Calculated properties

DFT-LDA run on Hf2Si2PI (P4mm) (remark: doubtful) finished: DOS near E_F (about ±0.2 eV) = 0.198 states/eV per atom
r2SCAN+rVV10 run on In3Mg2As3 (P4mm, no. 99) (remark: doubtful) finished: DOS near E_F (about ±0.2 eV) = 0.321 states/eV per atom
DFT (PBE) run on SiC (Pmm2) finished: DOS near E_F (about ±0.2 eV) = 0.169 states/eV per atom
r2SCAN meta-GGA run on WTiGe2 (Pmm2, no. 25) finished: DOS near E_F (about ±0.2 eV) = 0.384 states/eV per atom, average Fermi velocity = 6.198 10⁵ m/s
DFT (PBE) run on TaP (P-6m2), -2.25% biaxial strain in the (11-20) plane, other dimensions held finished: DOS near E_F (about ±0.2 eV) = 0.149 states/eV per atom, E_strain = 27.21 meV atom⁻¹, ⟨σ_∥⟩ (tension positive) = -12.76 GPa
LAK run on Ti4CN3 (C2/m, no. 12), -0.8% uniaxial strain along [100] finished: DOS near E_F (about ±0.2 eV) = 0.352 states/eV per atom
revPBE run on Sc2PCl3 (P4/mmm, no. 123), +1.5% uniaxial strain along [110] finished: DOS near E_F (about ±0.2 eV) = 0.350 states/eV per atom, E_strain = 1.465 meV atom⁻¹, uniaxial tensile stress (negative in compression) = 1.377 GPa
DFT (PBEsol) run on HfVCSi (R3m), at 5 GPa (remark: doubtful: the average over energy may be far from the value at the Fermi level itself, and can even change the other way) finished: DOS near E_F (about ±0.2 eV) = 0.685 states/eV per atom